Calculated properties

When an In atom (neighbours O at 2.09, 2.10, 2.16, 2.17, 2.37 and 2.41 Å; nearest metal Ga at 3.14 Å; 2.84 Å from the defect) at interstitial H (charge +1; as a hydroxyl; nearest metals Ga at 2.7 Å, In at 2.8 Å, In at 2.8 Å, In at 2.8 Å and Zn at 2.9 Å) in amorphous InGaZnO_x (In/Ga/Zn molar ratio 3/1/2) is calculated with r²SCAN (remark: such values missed their lab check, which had only other elements; a learned potential made the glass; includes a lasting rearrangement of the glass), the ¹¹⁵In nuclear quadrupole coupling constant (C_Q) is 326 MHz and the quadrupolar asymmetry is 0.20.

We ran PBEsol (partly with r2SCAN force constants) + T-matrix and Boltzmann transport on Ti incorporated on the B sublattice (TiB) in zinc-blende boron monophosphide (space group F-43m) (charge state +1, off-center Ti, free-carrier scattering neglected, defect concentration 1×10²⁰ cm⁻³) (remark: the same calculation in r2SCAN missed its lab check on dopants that give free carriers; from a small supercell, whose images affect the defect strongly) and found that its kL (T = 300 K, boundary scattering length 20 nm) is 23.5 W/(m·K), its kL (T = 300 K, boundary scattering length 100 nm) is 46.7 W/(m·K) and its kL (T = 300 K, boundary scattering length 1000 nm) is 77.5 W/(m·K).

When the reaction Ru(MeCp)2* + H* → Ru(MeCp)* + MeCpH* on Ru(0001) (MeCpH: 1-methylcyclopentadiene) is calculated with harmonic transition-state theory on RPBE//rev-vdW-DF2 (remark: the path may rise further; only an estimate, as no saddle converged), the log10 of the site-normalized forward rate constant in s⁻¹ at unit coverages, 200 °C is -4.8, the log10 of the site-normalized forward rate constant in s⁻¹ at unit coverages, 300 °C is -1.7, the log10 of the site-normalized forward rate constant in s⁻¹ at unit coverages, 400 °C is 0.5 and the base-10 logarithm of the per-site reverse rate constant in s⁻¹ at 300 °C and unit coverages is -10.2.

When the surface reaction Hacac(ads) → acac(ads) + H(ads) on Rh(211) (Hacac: acetylacetone (enol), acac: acetylacetonate) is calculated with RPBE//rev-vdW-DF2, the ETS − EIS, with the adsorbed reactant as initial state is 0.92 eV and the TS energy vs. gas-phase reactant is 0.43 eV.